crystal, case, functional, remark, result
pristine (100) surface of TiN, "inhibitor layer of benzaldehyde (bound by benzaldehyde → benzaldehyde*), 1.78 nm² supercell, coverage of 0.6 molecules/nm²", transition-state theory on r²SCAN+rVV10, this method missed its lab check on layers' densities and losses, log10 of the rate constant of molecular desorption in s⁻¹ (150 °C) -5.0; log10 of the rate constant of molecular desorption in s⁻¹ (250 °C) -0.3; log10 of the rate constant of molecular desorption in s⁻¹ (350 °C) 2.8; log10 of the rate constant of molecular desorption in s⁻¹ (450 °C) 5.0
pristine Cu(111), "dichlorodimethylsilane adsorbed, 0.88 nm² surface unit cell", transition-state theory on rev-vdW-DF2//r²SCAN+rVV10, this method missed its lab check on desorption, log10 of the rate constant of molecular desorption in s⁻¹ (150 °C) 12.4